First-principles data

* TlOBr (Pmmn), orbitals: Br O Tl: r²SCAN+rVV10 theoretical ΔE (lowest direct gap − fundamental gap, free-standing 1L) 0.07 eV, monolayer ionization potential 7.46 eV, vacuum-level shift from one side of a freestanding layer to the other 0.00 eV, theoretical bandgap difference ΔEg (isolated layer minus bulk crystal) 0.44 eV, total magnetic moment per area of an isolated single layer 0 μB per nm²
* Tl2S (thallium(I) sulfide) (P-3m1): vdW-DF-cx theoretical ΔE (lowest direct gap − fundamental gap, free-standing 1L) 0.23 eV, monolayer ionization potential 4.75 eV, vacuum-level shift from one side of a freestanding layer to the other 0.00 eV, theoretical bandgap difference ΔEg (isolated layer minus bulk crystal) 1.39 eV, total magnetic moment per area of an isolated single layer 0 μB per nm²
* NbS2ICl (Cm): r²SCAN+rVV10 theoretical ΔE (lowest direct gap − fundamental gap, free-standing 1L) 0.14 eV, monolayer ionization potential 5.72 eV, vacuum-level shift from one side of a freestanding layer to the other 0.29 eV, theoretical bandgap difference ΔEg (isolated layer minus bulk crystal) 0.19 eV, total magnetic moment per area of an isolated single layer 0 μB per nm²
* LiClO4 (lithium perchlorate) (P2_1/m): r²SCAN+rVV10 theoretical ΔE (lowest direct gap − fundamental gap, free-standing 1L) 0.00 eV, monolayer ionization potential 8.41 eV, vacuum-level shift from one side of a freestanding layer to the other 0.00 eV, theoretical bandgap difference ΔEg (isolated layer minus bulk crystal) 0.28 eV, total magnetic moment per area of an isolated single layer 0 μB per nm²
* Mg4O3F2 (P-3m1): vdW-DF3-opt2 theoretical ΔE (lowest direct gap − fundamental gap, free-standing 1L) 0.00 eV, monolayer ionization potential 7.89 eV, vacuum-level shift from one side of a freestanding layer to the other 0.00 eV, theoretical bandgap difference ΔEg (isolated layer minus bulk crystal) 0.15 eV, total magnetic moment per area of an isolated single layer 0 μB per nm²
* ZrBrCl (P-3m1): r²SCAN+rVV10 theoretical ΔE (lowest direct gap − fundamental gap, free-standing 1L) 0.61 eV, monolayer ionization potential 4.04 eV, vacuum-level shift from one side of a freestanding layer to the other 0.36 eV, theoretical bandgap difference ΔEg (isolated layer minus bulk crystal) 0.52 eV, total magnetic moment per area of an isolated single layer 0 μB per nm²
* CdInS2Cl (P3m1): vdW-DF-cx theoretical ΔE (lowest direct gap − fundamental gap, free-standing 1L) 0.25 eV, monolayer ionization potential 6.91 eV, vacuum-level shift from one side of a freestanding layer to the other 0.13 eV, theoretical bandgap difference ΔEg (isolated layer minus bulk crystal) 0.15 eV, total magnetic moment per area of an isolated single layer 0 μB per nm²
* MoSeS (molybdenum sulfide selenide) (P3m1): r²SCAN+D4 theoretical ΔE (lowest direct gap − fundamental gap, free-standing 1L) 0.05 eV, monolayer ionization potential 5.83 eV, vacuum-level shift from one side of a freestanding layer to the other 0.75 eV, theoretical bandgap difference ΔEg (isolated layer minus bulk crystal) 1.39 eV, total magnetic moment per area of an isolated single layer 0 μB per nm²
* ZrBr3 (C2/m): optB86b-vdW theoretical ΔE (lowest direct gap − fundamental gap, free-standing 1L) 0.13 eV, monolayer ionization potential 4.75 eV, vacuum-level shift from one side of a freestanding layer to the other 0.00 eV, theoretical bandgap difference ΔEg (isolated layer minus bulk crystal) 0.17 eV, total magnetic moment per area of an isolated single layer 0 μB per nm²
* Si2O3Cl2 (P321): optB86b-vdW theoretical ΔE (lowest direct gap − fundamental gap, free-standing 1L) 0.00 eV, monolayer ionization potential 8.19 eV, vacuum-level shift from one side of a freestanding layer to the other 0.00 eV, theoretical bandgap difference ΔEg (isolated layer minus bulk crystal) 0.34 eV, total magnetic moment per area of an isolated single layer 0 μB per nm²
* La2GeI2 (R-3m): optB86b-vdW theoretical ΔE (lowest direct gap − fundamental gap, free-standing 1L) 0.00 eV, monolayer ionization potential 4.98 eV, vacuum-level shift from one side of a freestanding layer to the other 0.00 eV, theoretical bandgap difference ΔEg (isolated layer minus bulk crystal) 0.03 eV, total magnetic moment per area of an isolated single layer 0 μB per nm²
* PtTe2 (platinum ditelluride) (P6_3/mmc): r²SCAN+rVV10 theoretical ΔE (lowest direct gap − fundamental gap, free-standing 1L) 0.55 eV, monolayer ionization potential 4.91 eV, vacuum-level shift from one side of a freestanding layer to the other 0.00 eV, theoretical bandgap difference ΔEg (isolated layer minus bulk crystal) 0.61 eV, total magnetic moment per area of an isolated single layer 0 μB per nm²